Computed values

| Compound | Space group | System | Theory | Result |
|---|---|---|---|---|
| chromium oxide trifluoride (CrOF<sub>3</sub>) | P4<sub>1</sub> | V<sub>O</sub><sup>×</sup> center, 40-atom cell | HSE06 | theoretical maximum bandgap in the neighbourhood of the Fermi energy 2.851 eV; theoretical energy gap between occupied and unoccupied states 2.851 eV; net μ<sub>spin</sub> per cell 10 μB; max. atomic spin moment m<sub>s</sub> 2.435 μB |
| Bi<sub>2</sub>CaRa<sub>2</sub> | Cc | Rb<sub>Ra</sub> center (5-fold site), 1 in 12 | HSE06 | theoretical maximum bandgap in the neighbourhood of the Fermi energy 1.028 eV; theoretical energy gap between occupied and unoccupied states 0.000 eV |